Relaxed structures from a DFT study of an adlayer of atomic Cl on Rh(100)

They can include metastable forms and reference structures, such as a clean host or a free molecule. Learned potentials proposed many of the starting structures, and made any amorphous part.

A slab (Cl10Rh80), relaxed in rev-vdW-DF2 with the first 48 atoms held:
90
Lattice="10.7803 0 0 0 10.7803 0 0 0 22.5" pbc="T T F"
Rh 0 0 6
Rh 2.695 0 6
Rh 5.39 0 6
Rh 8.085 0 6
Rh 0 2.695 6
Rh 2.695 2.695 6
Rh 5.39 2.695 6
Rh 8.085 2.695 6
Rh 0 5.39 6
Rh 2.695 5.39 6
Rh 5.39 5.39 6
Rh 8.085 5.39 6
Rh 0 8.085 6
Rh 2.695 8.085 6
Rh 5.39 8.085 6
Rh 8.085 8.085 6
Rh 1.347 1.347 7.906
Rh 4.043 1.347 7.906
Rh 6.738 1.347 7.906
Rh 9.433 1.347 7.906
Rh 1.347 4.043 7.906
Rh 4.043 4.043 7.906
Rh 6.738 4.043 7.906
Rh 9.433 4.043 7.906
Rh 1.347 6.738 7.906
Rh 4.043 6.738 7.906
Rh 6.738 6.738 7.906
Rh 9.433 6.738 7.906
Rh 1.347 9.433 7.906
Rh 4.043 9.433 7.906
Rh 6.738 9.433 7.906
Rh 9.433 9.433 7.906
Rh 0 0 9.811
Rh 2.695 0 9.811
Rh 5.39 0 9.811
Rh 8.085 0 9.811
Rh 0 2.695 9.811
Rh 2.695 2.695 9.811
Rh 5.39 2.695 9.811
Rh 8.085 2.695 9.811
Rh 0 5.39 9.811
Rh 2.695 5.39 9.811
Rh 5.39 5.39 9.811
Rh 8.085 5.39 9.811
Rh 0 8.085 9.811
Rh 2.695 8.085 9.811
Rh 5.39 8.085 9.811
Rh 8.085 8.085 9.811
Rh 1.364 1.345 11.72
Rh 6.721 1.342 11.736
Rh 4.059 1.353 11.736
Rh 9.416 1.35 11.72
Rh 1.345 4.043 11.725
Rh 4.032 4.043 11.693
Rh 9.438 4.042 11.697
Rh 1.364 6.741 11.72
Rh 4.059 6.732 11.736
Rh 6.721 6.743 11.736
Rh 9.416 6.734 11.72
Rh 1.342 9.433 11.697
Rh 6.749 9.433 11.693
Rh 9.435 9.433 11.725
Rh 6.735 4.043 11.766
Rh 4.045 9.433 11.766
Rh 2.665 0.031 13.625
Rh 5.422 0.017 13.634
Rh 0.065 2.714 13.575
Rh 2.622 2.73 13.586
Rh 5.358 2.678 13.634
Rh 8.115 2.663 13.626
Rh 0.066 5.37 13.575
Rh 2.622 5.356 13.586
Rh 5.358 5.407 13.634
Rh 8.115 5.42 13.626
Rh 2.665 8.054 13.626
Rh 5.422 8.069 13.635
Rh 8.158 8.119 13.586
Rh 10.715 8.105 13.575
Rh 8.159 10.745 13.585
Rh 10.715 10.761 13.575
Cl 6.726 4.042 15.153
Cl 4.054 9.434 15.153
Cl 1.195 0.268 15.515
Cl 6.905 0.324 15.525
Cl 3.876 2.369 15.524
Cl 9.586 2.428 15.515
Cl 3.876 5.715 15.525
Cl 9.585 5.658 15.514
Cl 1.195 7.818 15.514
Cl 6.904 7.758 15.525

A slab (Cl10Rh80), relaxed in rev-vdW-DF2 with the first 48 atoms held:
90
Lattice="10.7803 0 0 0 10.7803 0 0 0 22.5" pbc="T T F"
Rh 0 0 6
Rh 2.695 0 6
Rh 5.39 0 6
Rh 8.085 0 6
Rh 0 2.695 6
Rh 2.695 2.695 6
Rh 5.39 2.695 6
Rh 8.085 2.695 6
Rh 0 5.39 6
Rh 2.695 5.39 6
Rh 5.39 5.39 6
Rh 8.085 5.39 6
Rh 0 8.085 6
Rh 2.695 8.085 6
Rh 5.39 8.085 6
Rh 8.085 8.085 6
Rh 1.347 1.347 7.906
Rh 4.043 1.347 7.906
Rh 6.738 1.347 7.906
Rh 9.433 1.347 7.906
Rh 1.347 4.043 7.906
Rh 4.043 4.043 7.906
Rh 6.738 4.043 7.906
Rh 9.433 4.043 7.906
Rh 1.347 6.738 7.906
Rh 4.043 6.738 7.906
Rh 6.738 6.738 7.906
Rh 9.433 6.738 7.906
Rh 1.347 9.433 7.906
Rh 4.043 9.433 7.906
Rh 6.738 9.433 7.906
Rh 9.433 9.433 7.906
Rh 0 0 9.811
Rh 2.695 0 9.811
Rh 5.39 0 9.811
Rh 8.085 0 9.811
Rh 0 2.695 9.811
Rh 2.695 2.695 9.811
Rh 5.39 2.695 9.811
Rh 8.085 2.695 9.811
Rh 0 5.39 9.811
Rh 2.695 5.39 9.811
Rh 5.39 5.39 9.811
Rh 8.085 5.39 9.811
Rh 0 8.085 9.811
Rh 2.695 8.085 9.811
Rh 5.39 8.085 9.811
Rh 8.085 8.085 9.811
Rh 1.346 1.348 11.696
Rh 6.739 1.347 11.697
Rh 1.353 4.015 11.749
Rh 4.035 4.051 11.716
Rh 9.439 4.074 11.71
Rh 1.391 6.738 11.725
Rh 4.046 6.738 11.698
Rh 6.704 6.738 11.712
Rh 9.426 6.738 11.683
Rh 4.035 9.425 11.716
Rh 9.439 9.401 11.711
Rh 1.353 9.461 11.749
Rh 4.045 1.348 11.784
Rh 9.431 1.348 11.77
Rh 6.74 4.03 11.756
Rh 6.741 9.445 11.756
Rh 10.733 5.389 13.541
Rh 10.733 8.087 13.541
Rh 2.693 2.716 13.632
Rh 5.398 2.725 13.63
Rh 8.105 2.742 13.624
Rh 10.763 2.742 13.629
Rh 2.683 5.401 13.615
Rh 5.439 5.427 13.584
Rh 8.09 5.395 13.581
Rh 5.439 8.049 13.584
Rh 2.683 8.074 13.615
Rh 8.09 8.08 13.581
Rh 8.105 10.733 13.623
Rh 10.763 10.734 13.629
Rh 2.693 10.76 13.632
Rh 5.398 10.75 13.63
Cl 4.052 1.347 15.169
Cl 9.436 1.347 15.154
Cl 0.933 6.737 15.257
Cl 1.304 3.258 15.538
Cl 6.8 3.268 15.531
Cl 4.113 5.152 15.508
Cl 8.07 6.737 15.53
Cl 4.112 8.322 15.508
Cl 1.304 10.217 15.538
Cl 6.8 10.206 15.531

A slab (Cl10Rh80), relaxed in rev-vdW-DF2 with the first 48 atoms held:
90
Lattice="10.7803 0 0 0 10.7803 0 0 0 22.5" pbc="T T F"
Rh 0 0 6
Rh 2.695 0 6
Rh 5.39 0 6
Rh 8.085 0 6
Rh 0 2.695 6
Rh 2.695 2.695 6
Rh 5.39 2.695 6
Rh 8.085 2.695 6
Rh 0 5.39 6
Rh 2.695 5.39 6
Rh 5.39 5.39 6
Rh 8.085 5.39 6
Rh 0 8.085 6
Rh 2.695 8.085 6
Rh 5.39 8.085 6
Rh 8.085 8.085 6
Rh 1.347 1.347 7.906
Rh 4.043 1.347 7.906
Rh 6.738 1.347 7.906
Rh 9.433 1.347 7.906
Rh 1.347 4.043 7.906
Rh 4.043 4.043 7.906
Rh 6.738 4.043 7.906
Rh 9.433 4.043 7.906
Rh 1.347 6.738 7.906
Rh 4.043 6.738 7.906
Rh 6.738 6.738 7.906
Rh 9.433 6.738 7.906
Rh 1.347 9.433 7.906
Rh 4.043 9.433 7.906
Rh 6.738 9.433 7.906
Rh 9.433 9.433 7.906
Rh 0 0 9.811
Rh 2.695 0 9.811
Rh 5.39 0 9.811
Rh 8.085 0 9.811
Rh 0 2.695 9.811
Rh 2.695 2.695 9.811
Rh 5.39 2.695 9.811
Rh 8.085 2.695 9.811
Rh 0 5.39 9.811
Rh 2.695 5.39 9.811
Rh 5.39 5.39 9.811
Rh 8.085 5.39 9.811
Rh 0 8.085 9.811
Rh 2.695 8.085 9.811
Rh 5.39 8.085 9.811
Rh 8.085 8.085 9.811
Rh 1.326 1.341 11.705
Rh 6.749 1.336 11.723
Rh 9.464 1.354 11.724
Rh 6.738 4.017 11.723
Rh 4.052 4.052 11.7
Rh 9.426 4.072 11.723
Rh 1.351 6.737 11.698
Rh 4.054 6.717 11.73
Rh 9.441 6.733 11.725
Rh 6.744 6.759 11.734
Rh 1.371 9.419 11.737
Rh 4.035 9.422 11.703
Rh 6.723 9.45 11.725
Rh 9.439 9.401 11.734
Rh 4.037 1.345 11.751
Rh 1.343 4.047 11.772
Rh 8.078 0.07 13.547
Rh 2.704 2.68 13.567
Rh 5.449 2.692 13.642
Rh 8.041 2.697 13.573
Rh 8.087 5.33 13.562
Rh 2.728 5.398 13.636
Rh 5.406 5.435 13.587
Rh 10.739 5.392 13.638
Rh 5.382 8.041 13.579
Rh 0.026 8.131 13.576
Rh 2.692 8.115 13.567
Rh 2.692 10.726 13.635
Rh 5.441 10.77 13.64
Rh 10.729 10.779 13.583
Rh 10.748 2.667 13.664
Rh 8.092 8.104 13.69
Cl 3.993 1.372 15.152
Cl 1.47 3.919 15.2
Cl 7.571 6.567 15.465
Cl 3.214 6.847 15.48
Cl 10.742 6.851 15.534
Cl 8.657 9.684 15.469
Cl 1.251 10.451 15.541
Cl 9.235 2.538 15.567
Cl 5.505 4.116 15.564
Cl 5.43 9.325 15.556

A slab (Cl12Rh80), relaxed in rev-vdW-DF2 with the first 48 atoms held:
92
Lattice="10.7803 0 0 0 10.7803 0 0 0 22.5" pbc="T T F"
Rh 0 0 6
Rh 2.695 0 6
Rh 5.39 0 6
Rh 8.085 0 6
Rh 0 2.695 6
Rh 2.695 2.695 6
Rh 5.39 2.695 6
Rh 8.085 2.695 6
Rh 0 5.39 6
Rh 2.695 5.39 6
Rh 5.39 5.39 6
Rh 8.085 5.39 6
Rh 0 8.085 6
Rh 2.695 8.085 6
Rh 5.39 8.085 6
Rh 8.085 8.085 6
Rh 1.347 1.347 7.906
Rh 4.043 1.347 7.906
Rh 6.738 1.347 7.906
Rh 9.433 1.347 7.906
Rh 1.347 4.043 7.906
Rh 4.043 4.043 7.906
Rh 6.738 4.043 7.906
Rh 9.433 4.043 7.906
Rh 1.347 6.738 7.906
Rh 4.043 6.738 7.906
Rh 6.738 6.738 7.906
Rh 9.433 6.738 7.906
Rh 1.347 9.433 7.906
Rh 4.043 9.433 7.906
Rh 6.738 9.433 7.906
Rh 9.433 9.433 7.906
Rh 0 0 9.811
Rh 2.695 0 9.811
Rh 5.39 0 9.811
Rh 8.085 0 9.811
Rh 0 2.695 9.811
Rh 2.695 2.695 9.811
Rh 5.39 2.695 9.811
Rh 8.085 2.695 9.811
Rh 0 5.39 9.811
Rh 2.695 5.39 9.811
Rh 5.39 5.39 9.811
Rh 8.085 5.39 9.811
Rh 0 8.085 9.811
Rh 2.695 8.085 9.811
Rh 5.39 8.085 9.811
Rh 8.085 8.085 9.811
Rh 1.348 1.312 11.733
Rh 6.738 1.312 11.733
Rh 4.043 1.383 11.733
Rh 9.433 1.383 11.733
Rh 4.043 4.043 11.679
Rh 9.433 4.043 11.679
Rh 4.043 6.702 11.733
Rh 9.433 6.702 11.733
Rh 1.348 6.773 11.733
Rh 6.738 6.773 11.733
Rh 1.348 9.433 11.679
Rh 6.738 9.433 11.679
Rh 1.348 4.043 11.755
Rh 6.738 4.043 11.755
Rh 4.043 9.433 11.755
Rh 9.433 9.433 11.755
Rh 0 0.011 13.616
Rh 2.696 0.011 13.616
Rh 5.39 0.011 13.616
Rh 8.086 0.011 13.616
Rh 0.001 2.684 13.616
Rh 2.695 2.684 13.616
Rh 5.391 2.684 13.616
Rh 8.085 2.684 13.616
Rh 0.001 5.401 13.616
Rh 2.695 5.401 13.616
Rh 5.391 5.401 13.616
Rh 8.085 5.401 13.616
Rh 0 8.074 13.616
Rh 2.696 8.074 13.616
Rh 5.39 8.074 13.616
Rh 8.086 8.074 13.616
Cl 1.348 4.042 15.139
Cl 6.738 4.042 15.139
Cl 4.043 9.432 15.139
Cl 9.433 9.432 15.139
Cl 1.348 0.411 15.558
Cl 6.738 0.411 15.558
Cl 4.043 2.283 15.558
Cl 9.433 2.283 15.559
Cl 4.043 5.802 15.558
Cl 9.433 5.801 15.558
Cl 1.348 7.673 15.559
Cl 6.738 7.672 15.559

A slab (Cl12Rh80), relaxed in rev-vdW-DF2 with the first 48 atoms held:
92
Lattice="10.7803 0 0 0 10.7803 0 0 0 22.5" pbc="T T F"
Rh 0 0 6
Rh 2.695 0 6
Rh 5.39 0 6
Rh 8.085 0 6
Rh 0 2.695 6
Rh 2.695 2.695 6
Rh 5.39 2.695 6
Rh 8.085 2.695 6
Rh 0 5.39 6
Rh 2.695 5.39 6
Rh 5.39 5.39 6
Rh 8.085 5.39 6
Rh 0 8.085 6
Rh 2.695 8.085 6
Rh 5.39 8.085 6
Rh 8.085 8.085 6
Rh 1.347 1.347 7.906
Rh 4.043 1.347 7.906
Rh 6.738 1.347 7.906
Rh 9.433 1.347 7.906
Rh 1.347 4.043 7.906
Rh 4.043 4.043 7.906
Rh 6.738 4.043 7.906
Rh 9.433 4.043 7.906
Rh 1.347 6.738 7.906
Rh 4.043 6.738 7.906
Rh 6.738 6.738 7.906
Rh 9.433 6.738 7.906
Rh 1.347 9.433 7.906
Rh 4.043 9.433 7.906
Rh 6.738 9.433 7.906
Rh 9.433 9.433 7.906
Rh 0 0 9.811
Rh 2.695 0 9.811
Rh 5.39 0 9.811
Rh 8.085 0 9.811
Rh 0 2.695 9.811
Rh 2.695 2.695 9.811
Rh 5.39 2.695 9.811
Rh 8.085 2.695 9.811
Rh 0 5.39 9.811
Rh 2.695 5.39 9.811
Rh 5.39 5.39 9.811
Rh 8.085 5.39 9.811
Rh 0 8.085 9.811
Rh 2.695 8.085 9.811
Rh 5.39 8.085 9.811
Rh 8.085 8.085 9.811
Rh 4.043 1.347 11.679
Rh 9.433 1.347 11.679
Rh 4.043 4.007 11.732
Rh 9.433 4.007 11.732
Rh 1.347 4.078 11.732
Rh 6.738 4.078 11.732
Rh 1.347 6.737 11.679
Rh 6.738 6.737 11.679
Rh 1.347 9.397 11.732
Rh 6.738 9.397 11.732
Rh 4.043 9.468 11.732
Rh 9.433 9.468 11.732
Rh 1.347 1.347 11.754
Rh 6.738 1.348 11.754
Rh 4.043 6.738 11.754
Rh 9.433 6.738 11.754
Rh 0.001 2.706 13.614
Rh 2.695 2.706 13.615
Rh 5.391 2.706 13.614
Rh 8.085 2.706 13.615
Rh -0.001 5.378 13.616
Rh 2.696 5.378 13.616
Rh 5.389 5.378 13.616
Rh 8.086 5.378 13.616
Rh -0.001 8.096 13.614
Rh 2.696 8.097 13.615
Rh 5.39 8.096 13.614
Rh 8.086 8.096 13.614
Rh 0.001 10.768 13.616
Rh 2.694 10.769 13.616
Rh 5.391 10.768 13.616
Rh 8.085 10.768 13.616
Cl 1.348 1.346 15.138
Cl 6.738 1.346 15.137
Cl 4.042 6.736 15.137
Cl 9.433 6.736 15.137
Cl 4.043 3.105 15.558
Cl 9.433 3.105 15.558
Cl 1.348 4.977 15.559
Cl 6.738 4.977 15.559
Cl 1.347 8.496 15.557
Cl 6.738 8.494 15.558
Cl 4.043 10.367 15.559
Cl 9.432 10.367 15.559

A slab (Cl12Rh80), relaxed in rev-vdW-DF2 with the first 48 atoms held:
92
Lattice="10.7803 0 0 0 10.7803 0 0 0 22.5" pbc="T T F"
Rh 0 0 6
Rh 2.695 0 6
Rh 5.39 0 6
Rh 8.085 0 6
Rh 0 2.695 6
Rh 2.695 2.695 6
Rh 5.39 2.695 6
Rh 8.085 2.695 6
Rh 0 5.39 6
Rh 2.695 5.39 6
Rh 5.39 5.39 6
Rh 8.085 5.39 6
Rh 0 8.085 6
Rh 2.695 8.085 6
Rh 5.39 8.085 6
Rh 8.085 8.085 6
Rh 1.347 1.347 7.906
Rh 4.043 1.347 7.906
Rh 6.738 1.347 7.906
Rh 9.433 1.347 7.906
Rh 1.347 4.043 7.906
Rh 4.043 4.043 7.906
Rh 6.738 4.043 7.906
Rh 9.433 4.043 7.906
Rh 1.347 6.738 7.906
Rh 4.043 6.738 7.906
Rh 6.738 6.738 7.906
Rh 9.433 6.738 7.906
Rh 1.347 9.433 7.906
Rh 4.043 9.433 7.906
Rh 6.738 9.433 7.906
Rh 9.433 9.433 7.906
Rh 0 0 9.811
Rh 2.695 0 9.811
Rh 5.39 0 9.811
Rh 8.085 0 9.811
Rh 0 2.695 9.811
Rh 2.695 2.695 9.811
Rh 5.39 2.695 9.811
Rh 8.085 2.695 9.811
Rh 0 5.39 9.811
Rh 2.695 5.39 9.811
Rh 5.39 5.39 9.811
Rh 8.085 5.39 9.811
Rh 0 8.085 9.811
Rh 2.695 8.085 9.811
Rh 5.39 8.085 9.811
Rh 8.085 8.085 9.811
Rh 6.691 1.335 11.713
Rh 9.433 1.348 11.708
Rh 1.394 1.361 11.713
Rh 3.996 4.03 11.713
Rh 6.737 4.043 11.708
Rh 9.479 4.056 11.713
Rh 1.301 6.725 11.713
Rh 4.043 6.738 11.708
Rh 6.784 6.751 11.713
Rh 1.347 9.433 11.708
Rh 4.089 9.446 11.713
Rh 9.386 9.42 11.713
Rh 4.043 1.348 11.767
Rh 1.347 4.043 11.766
Rh 9.433 6.738 11.767
Rh 6.738 9.433 11.767
Rh 0 0 13.523
Rh 8.085 2.695 13.523
Rh 5.39 5.39 13.523
Rh 2.695 8.085 13.523
Rh 2.669 0.022 13.61
Rh 5.416 2.673 13.61
Rh 10.755 2.717 13.61
Rh 2.721 5.368 13.61
Rh 8.059 5.412 13.61
Rh 0.025 8.064 13.61
Rh 5.364 8.108 13.61
Rh 8.111 10.758 13.61
Rh 5.39 0 13.709
Rh 2.695 2.695 13.709
Rh 0 5.391 13.709
Rh 8.085 8.085 13.709
Cl 9.432 1.349 15.107
Cl 6.74 4.041 15.107
Cl 4.042 6.739 15.107
Cl 1.349 9.431 15.107
Cl 6.815 0.231 15.619
Cl 1.271 2.46 15.619
Cl 4.119 2.932 15.618
Cl 9.356 5.162 15.619
Cl 1.425 5.621 15.619
Cl 6.661 7.851 15.618
Cl 9.509 8.322 15.619
Cl 3.966 10.551 15.619

A slab (Cl13Rh80), relaxed in rev-vdW-DF2 with the first 48 atoms held:
93
Lattice="10.7803 0 0 0 10.7803 0 0 0 22.5" pbc="T T F"
Rh 0 0 6
Rh 2.695 0 6
Rh 5.39 0 6
Rh 8.085 0 6
Rh 0 2.695 6
Rh 2.695 2.695 6
Rh 5.39 2.695 6
Rh 8.085 2.695 6
Rh 0 5.39 6
Rh 2.695 5.39 6
Rh 5.39 5.39 6
Rh 8.085 5.39 6
Rh 0 8.085 6
Rh 2.695 8.085 6
Rh 5.39 8.085 6
Rh 8.085 8.085 6
Rh 1.347 1.347 7.906
Rh 4.043 1.347 7.906
Rh 6.738 1.347 7.906
Rh 9.433 1.347 7.906
Rh 1.347 4.043 7.906
Rh 4.043 4.043 7.906
Rh 6.738 4.043 7.906
Rh 9.433 4.043 7.906
Rh 1.347 6.738 7.906
Rh 4.043 6.738 7.906
Rh 6.738 6.738 7.906
Rh 9.433 6.738 7.906
Rh 1.347 9.433 7.906
Rh 4.043 9.433 7.906
Rh 6.738 9.433 7.906
Rh 9.433 9.433 7.906
Rh 0 0 9.811
Rh 2.695 0 9.811
Rh 5.39 0 9.811
Rh 8.085 0 9.811
Rh 0 2.695 9.811
Rh 2.695 2.695 9.811
Rh 5.39 2.695 9.811
Rh 8.085 2.695 9.811
Rh 0 5.39 9.811
Rh 2.695 5.39 9.811
Rh 5.39 5.39 9.811
Rh 8.085 5.39 9.811
Rh 0 8.085 9.811
Rh 2.695 8.085 9.811
Rh 5.39 8.085 9.811
Rh 8.085 8.085 9.811
Rh 9.433 1.312 11.706
Rh 1.357 1.379 11.73
Rh 6.728 1.379 11.73
Rh 1.387 4.043 11.699
Rh 6.699 4.043 11.699
Rh 9.433 4.043 11.722
Rh 1.357 6.707 11.73
Rh 6.728 6.707 11.73
Rh 9.433 6.774 11.705
Rh 1.348 9.433 11.735
Rh 4.043 9.433 11.679
Rh 6.738 9.433 11.735
Rh 9.433 9.433 11.669
Rh 4.043 1.327 11.758
Rh 4.043 4.043 11.821
Rh 4.043 6.758 11.758
Rh 2.682 0.011 13.61
Rh 5.404 0.011 13.61
Rh 8.09 0.017 13.595
Rh 10.776 0.017 13.595
Rh 8.108 2.682 13.572
Rh 10.757 2.682 13.572
Rh 8.108 5.403 13.572
Rh 10.757 5.403 13.572
Rh 2.682 8.074 13.61
Rh 5.404 8.074 13.61
Rh 8.09 8.069 13.595
Rh 10.776 8.069 13.595
Rh 2.643 2.696 13.69
Rh 5.442 2.696 13.69
Rh 2.643 5.389 13.69
Rh 5.442 5.389 13.69
Cl 9.433 4.043 15.101
Cl 1.287 9.433 15.134
Cl 6.799 9.433 15.134
Cl 4.043 0.073 15.574
Cl 9.433 0.37 15.552
Cl 1.185 2.251 15.593
Cl 6.9 2.251 15.593
Cl 4.043 2.752 15.564
Cl 4.042 5.331 15.564
Cl 1.185 5.836 15.593
Cl 6.9 5.836 15.592
Cl 9.433 7.716 15.553
Cl 4.043 8.011 15.573

A slab (Cl13Rh80), relaxed in rev-vdW-DF2 with the first 48 atoms held:
93
Lattice="10.7803 0 0 0 10.7803 0 0 0 22.5" pbc="T T F"
Rh 0 0 6
Rh 2.695 0 6
Rh 5.39 0 6
Rh 8.085 0 6
Rh 0 2.695 6
Rh 2.695 2.695 6
Rh 5.39 2.695 6
Rh 8.085 2.695 6
Rh 0 5.39 6
Rh 2.695 5.39 6
Rh 5.39 5.39 6
Rh 8.085 5.39 6
Rh 0 8.085 6
Rh 2.695 8.085 6
Rh 5.39 8.085 6
Rh 8.085 8.085 6
Rh 1.347 1.347 7.906
Rh 4.043 1.347 7.906
Rh 6.738 1.347 7.906
Rh 9.433 1.347 7.906
Rh 1.347 4.043 7.906
Rh 4.043 4.043 7.906
Rh 6.738 4.043 7.906
Rh 9.433 4.043 7.906
Rh 1.347 6.738 7.906
Rh 4.043 6.738 7.906
Rh 6.738 6.738 7.906
Rh 9.433 6.738 7.906
Rh 1.347 9.433 7.906
Rh 4.043 9.433 7.906
Rh 6.738 9.433 7.906
Rh 9.433 9.433 7.906
Rh 0 0 9.811
Rh 2.695 0 9.811
Rh 5.39 0 9.811
Rh 8.085 0 9.811
Rh 0 2.695 9.811
Rh 2.695 2.695 9.811
Rh 5.39 2.695 9.811
Rh 8.085 2.695 9.811
Rh 0 5.39 9.811
Rh 2.695 5.39 9.811
Rh 5.39 5.39 9.811
Rh 8.085 5.39 9.811
Rh 0 8.085 9.811
Rh 2.695 8.085 9.811
Rh 5.39 8.085 9.811
Rh 8.085 8.085 9.811
Rh 1.353 1.326 11.726
Rh 6.728 1.305 11.708
Rh 4.027 1.391 11.74
Rh 9.43 1.378 11.725
Rh 6.742 4.039 11.743
Rh 4.025 4.063 11.695
Rh 9.441 4.051 11.686
Rh 4.049 6.716 11.714
Rh 9.417 6.727 11.738
Rh 6.759 6.763 11.748
Rh 1.35 9.427 11.68
Rh 4.031 9.437 11.737
Rh 6.736 9.403 11.703
Rh 9.429 9.428 11.736
Rh 1.348 4.016 11.761
Rh 1.36 6.741 11.751
Rh 0.015 0.027 13.591
Rh 2.693 0.022 13.599
Rh 5.4 0.011 13.591
Rh 8.07 0.009 13.602
Rh 5.383 2.687 13.586
Rh 8.047 2.682 13.577
Rh 10.714 2.701 13.644
Rh 0.076 5.387 13.571
Rh 2.71 5.39 13.644
Rh 5.349 5.371 13.589
Rh 8.111 5.408 13.642
Rh 2.704 8.051 13.627
Rh 5.427 8.094 13.605
Rh 10.762 8.051 13.602
Rh 2.687 2.727 13.688
Rh 8.029 8.044 13.787
Cl 9.512 9.53 15.021
Cl 6.738 4.013 15.141
Cl 4.038 9.475 15.115
Cl 9.287 2.108 15.525
Cl 4.12 2.189 15.537
Cl 1.213 3.213 15.475
Cl 9.627 5.481 15.521
Cl 5.234 6.715 15.495
Cl 1.287 7.774 15.529
Cl 1.368 0.209 15.579
Cl 6.714 0.308 15.57
Cl 2.913 5.292 15.965
Cl 7.711 7.819 16.161

A slab (Cl13Rh80), relaxed in rev-vdW-DF2 with the first 48 atoms held:
93
Lattice="10.7803 0 0 0 10.7803 0 0 0 22.5" pbc="T T F"
Rh 0 0 6
Rh 2.695 0 6
Rh 5.39 0 6
Rh 8.085 0 6
Rh 0 2.695 6
Rh 2.695 2.695 6
Rh 5.39 2.695 6
Rh 8.085 2.695 6
Rh 0 5.39 6
Rh 2.695 5.39 6
Rh 5.39 5.39 6
Rh 8.085 5.39 6
Rh 0 8.085 6
Rh 2.695 8.085 6
Rh 5.39 8.085 6
Rh 8.085 8.085 6
Rh 1.347 1.347 7.906
Rh 4.043 1.347 7.906
Rh 6.738 1.347 7.906
Rh 9.433 1.347 7.906
Rh 1.347 4.043 7.906
Rh 4.043 4.043 7.906
Rh 6.738 4.043 7.906
Rh 9.433 4.043 7.906
Rh 1.347 6.738 7.906
Rh 4.043 6.738 7.906
Rh 6.738 6.738 7.906
Rh 9.433 6.738 7.906
Rh 1.347 9.433 7.906
Rh 4.043 9.433 7.906
Rh 6.738 9.433 7.906
Rh 9.433 9.433 7.906
Rh 0 0 9.811
Rh 2.695 0 9.811
Rh 5.39 0 9.811
Rh 8.085 0 9.811
Rh 0 2.695 9.811
Rh 2.695 2.695 9.811
Rh 5.39 2.695 9.811
Rh 8.085 2.695 9.811
Rh 0 5.39 9.811
Rh 2.695 5.39 9.811
Rh 5.39 5.39 9.811
Rh 8.085 5.39 9.811
Rh 0 8.085 9.811
Rh 2.695 8.085 9.811
Rh 5.39 8.085 9.811
Rh 8.085 8.085 9.811
Rh 1.359 1.318 11.706
Rh 6.735 1.307 11.722
Rh 4.045 1.388 11.722
Rh 9.421 1.377 11.706
Rh 1.351 4.044 11.745
Rh 6.747 4.04 11.746
Rh 4.04 4.063 11.694
Rh 9.426 4.051 11.678
Rh 4.025 6.704 11.736
Rh 6.755 6.771 11.737
Rh 1.354 9.424 11.678
Rh 4.033 9.435 11.746
Rh 6.74 9.412 11.694
Rh 9.429 9.431 11.745
Rh 9.421 6.722 11.765
Rh 1.359 6.753 11.764
Rh 0.031 0.031 13.582
Rh 2.698 0.011 13.596
Rh 5.405 0.009 13.599
Rh 8.089 0.018 13.61
Rh 2.691 2.677 13.611
Rh 5.375 2.687 13.6
Rh 8.083 2.684 13.596
Rh 10.749 2.664 13.582
Rh 0.015 5.404 13.617
Rh 5.347 5.371 13.587
Rh 8.061 5.417 13.638
Rh 2.719 8.058 13.638
Rh 5.433 8.104 13.586
Rh 10.766 8.071 13.616
Rh 2.749 5.388 13.776
Rh 8.031 8.087 13.78
Cl 9.553 9.574 15.048
Cl 1.226 3.9 15.05
Cl 6.743 3.974 15.141
Cl 4.039 9.498 15.14
Cl 6.735 0.438 15.535
Cl 4.045 2.255 15.535
Cl 9.467 5.699 15.541
Cl 5.397 6.738 15.456
Cl 1.313 7.775 15.541
Cl 1.368 0.453 15.551
Cl 9.412 2.239 15.551
Cl 3.155 5.391 16.221
Cl 7.633 8.088 16.228
